Simulation summary

a-InGaZnO (In:Ga:Zn = 3:1:1), O atom (bonded to 2 In and 1 Ga; 2.34 Å from the defect) at interstitial H (charge -1; as H on metal; nearest metals Ga at 1.6 Å, Ga at 2.1 Å, Ga at 3.1 Å, In at 3.2 Å and In at 3.2 Å)
functional: HSE06 on r2SCAN geometries
remark: such values missed their lab check; a learned potential made the glass; usually not the lowest form at this charge
¹⁷O C_Q: 6.05 MHz

gas-phase reaction SiCl3(NHiPr) → SiHCl3 + HN=CMe2
functional: PBE0-D3(BJ)
magnitude of the imaginary vibrational frequency at the first-order saddle point: 489 cm^-1
interatomic distance between carbon and hydrogen in the transition state, for the bond that breaks: 1.908 Å
interatomic distance between silicon and nitrogen in the transition state, for the bond that breaks: 1.825 Å
r‡(Si···H), forming: 1.577 Å

amorphous In-Zn oxide (In:Zn = 1:3), O atom (bonded to 1 In and 3 Zn; 2.93 Å from the defect) at an O vacancy holding one H (charge +1; as H on metal; the missing O was bonded to 3 In and 1 Zn; nearest metals Zn at 2.0 Å, In at 2.1 Å, In at 2.2 Å, In at 2.7 Å and Zn at 2.8 Å)
functional: r²SCAN
remark: not checked against measurements; a learned potential made the glass; without the cell's charged background, about 0.2 eV higher per unit of positive charge; with the core hole its sign may differ
ΔEB(O 1s, initial state) with respect to the pristine-film O average: -0.18 eV
O 1s BE shift (initial state only, same atom, defective minus pristine): 0.17 eV

BBB on tetragonal WSi2(112) with Si termination
functional: optB88-vdW//rev-vdW-DF2
remark: the same calculation in rev-vdW-DF2 missed its lab check
reaction energy of formation from gaseous BH3 and gaseous H2: -1.58 eV

amorphous In-Ga mixed oxide with a molar In-to-Ga ratio of 2:1, H atom (neighbours In at 1.88 Å (which has 4 O), In at 1.92 Å (4 O); nearest O at 2.64 and 2.70 Å) at interstitial H (charge -1; as H on metal; nearest metals In at 1.9 Å, In at 1.9 Å, In at 2.8 Å, In at 3.0 Å and In at 3.3 Å)
functional: r²SCAN
remark: such values missed their lab check, which had only other elements; a learned potential made the glass; usually not the lowest form at this charge; includes a lasting rearrangement of the glass
nuclear quadrupole coupling constant C_Q of ²H: 0.070 MHz
quadrupole asymmetry parameter η: 0.09

wurtzite cadmium selenide, sodium interstitial defect
functional: r2SCAN+rVV10 with HSE06 band edges
remark: a lower state may be missing
maximum stable charge state: 1 e
minimum stable charge state: 0.00 e

non-crystalline SiO2 carrying 4.1 OH per nm² of surface, surface O atom (bonded to Si, and to Hf of the adsorbate; 0.2 Å below the adsorbate-free surface's top heavy atom; one of 3 alike) beside the adsorbed product of the step O-H* + (O)2Hf(NEtMe)2* → (O)3Hf(NEtMe)* + HNEtMe (earlier: Hf(NEtMe)4 binds at O-H and loses NEtMe as HNEtMe, then the grafted group loses NEtMe as HNEtMe to another O-H), surface coverage 0.69 nm⁻²
functional: r2SCAN on r2SCAN+rVV10 geometries
remark: one small patch, and a learned potential made the glass; the surface is metastable, as it has a lower form; the product may have lower forms
atoms-in-molecules (AIM) charge on O in the ground state: -1.49 e
Bader charge of O with the core hole (hole charge included): -0.85 e
spread of the O 1s initial-state shifts across like atoms (highest minus lowest): 0.21 eV

Ir-rich APB in CsCl-structure IrAl, boundary plane (1 0 0), APB vector 1/2[1 -1 1]
functional: PBEsol + Landauer transport
remark: the same calculation in r2SCAN missed its lab check on pure metals' clean boundaries
specific resistance (resistance × area): 11.8 fΩ m²
average electron reflection coefficient: 80.2 %
ballistic Landauer conductance per unit area: 0.06804 ×10¹⁵ S/m²

gaseous AlH2(NiPr2), name: (diisopropylamido)dihydridoaluminium
functional: ωB97M-V without VV10//ωB97X-D3(BJ)
permanent electric dipole moment: 1.32 D

Rh–Cd pair (neutral atoms, isolated), energies in the center-of-mass system, collision at zero impact parameter, lowest state found
functional: scalar-relativistic LDA
remark: not checked against measurements
minimum interatomic separation R_min in a collision at 1000 eV: 0.701 Å
minimum interatomic separation R_min in a collision at 3000 eV: 0.504 Å

formation of cyclo[C(CHCH3)CHCHCHCH]* and H* from adsorbed C5H4Et on Ni(111)
functional: harmonic transition-state theory on r2SCAN+rVV10//rev-vdW-DF2
remark: the same calculation in rev-vdW-DF2 missed its lab check on barriers
log10 of the forward rate constant in s⁻¹ at 200 °C: 10.3
log10 of the forward rate constant in s⁻¹ at 300 °C: 10.7
log10 of the forward rate constant in s⁻¹ at 400 °C: 11.0
log10 of the reverse reaction rate per site in s⁻¹ at unit coverages and 300 °C: 7.7

LuPdGa2 (Cmcm), after r2SCAN structural relaxation, unit cell with a < c < b
functional: HSE06 + Boltzmann transport with a constant mean free path
remark: the same calculation in r2SCAN missed its lab check
initial slope dρ_H/dB of the ordinary Hall resistivity for B ∥ a at 295 K (negative if electron-like): 3.19 ×10⁻¹⁰ m³/C
ordinary RH at 295 K (H ∥ b, low-field limit, negative if electron-like): 5.43 ×10⁻¹⁰ m³/C
ordinary part of the weak-field Hall coefficient at 295 K for H//c (RH < 0 if electron-like): 3.25 ×10⁻¹⁰ m³/C
low-field ordinary Hall constant at 295 K, averaged over field directions (positive if hole-like): 3.96 ×10⁻¹⁰ m³/C

Hf0.5Zr0.5O2 with the monoclinic P21/c structure, Sc acceptors on 6.25% of the cation sublattice, O-site vacancies (1.56%) providing charge compensation, epitaxially strained to the (001) plane of the polar phase at +3% biaxial strain, in its own lowest-energy orientation, single Hf15Zr15Sc2O63 SQS
functional: HSE06 on r2SCAN+rVV10 geometries
remark: not checked against measurements
theoretical band gap (counting any defect levels): 5.07 eV

Au single atom on free-standing 1L h-BN with a four-atom vacancy cluster (one N plus three neighbours) whose 6 rim atoms are substituted by O, activated state for permeation through the membrane
functional: r2SCAN+rVV10
E_def of the sheet: 0.20 eV

gaseous BCl2(OSiH3), name: dichloro(siloxy)borane
functional: ωB97M-V//ωB97X-D3(BJ)
energy change on structural relaxation of the cation after vertical ionization: -0.80 eV

a free-standing (10-10) film of 6 cation layers cut from wurtzite (P63mc) ZnO, 2×1 cell, with 1 NH3 taken up on each face per 34 Å² cell
functional: r2SCAN+rVV10
remark: not checked against measurements
ratio of mid-film to bulk polar displacement along the bulk polar direction: 100 %
magnitude of the lateral cation–anion polar displacement at the film's mid-thickness: 0.627 Å
absolute value of the out-of-plane polar displacement u_OOP (cations relative to anions, slab centre): 0.002 Å